Computed values

Calculations on RbCeS2 in R-3m (-1.2% uniaxial strain along [1-100]) with HSE06 yield a total magnetic moment per atom of 0.2 μB/atom.

Calculations on Pd3CuNi2In6 in R-3 with r2SCAN yield a lowest zone-center optical phonon frequency (negative if imaginary) of 49.15 1/cm.

Calculations on tetragonal HgMg$_{3}$O$_{4}$ in P4/nmm, tetragonal with SevenNet-0 (machine-learned potential) yield an elastic constant C$_{44}$ of 60.04 GPa, a ν$_{VRH}$ of 0.349, a longitudinal wave speed c$_{L}$ in a polycrystal of 5.696 km/s, a v$_{t}$ (polycrystal) of 2.744 km/s and an elastic Debye temperature θ$_{D}$ of 408.5 K.

Calculations on orthorhombic Sc$_{2}$Se$_{3}$ in Immm, orthorhombic with PET-OMat-S (machine-learned potential) yield a lattice thermal conductivity (κ$_{xx}$ + κ$_{yy}$ + κ$_{zz}$)/3 at room temperature of 5.362 W m⁻¹ K⁻¹ and a mean κ$_{lat}$ of the monoisotopic crystal at room temperature of 5.438 W m⁻¹ K⁻¹.

Calculations on trigonal Bi$_{2}$FeBa$_{3}$O$_{9}$ in P$\bar{3}$m1, trigonal (at 1.5 GPa) with r2SCAN yield an a of 5.921 Å, a length of lattice vector c of 7.279 Å, a calculated density of 7.737 g/cm^3, a mean nearest-neighbour (NN) spacing of 2.240 Å, a shortest Fe–neighbor distance in the first coordination shell of 2.007 Å and a longest Fe–neighbour distance in the first coordination sphere of 2.007 Å.

With AM05, we obtain for CrIr in Pmma a lowest zone-center optical phonon frequency (negative if imaginary) of 109.6 1/cm.

Calculations on cubic InAgZr$_{6}$ in Pm$\bar{3}$, cubic with r2SCAN yield a mean atomic volume of 22 Å³ per atom.

Calculations on rhombohedral Pd$_{4}$Mo in R$\bar{3}$m, rhombohedral (-0.75% (0001) biaxial strain) with TM yield a mean atomic volume of 15 Å³ per atom.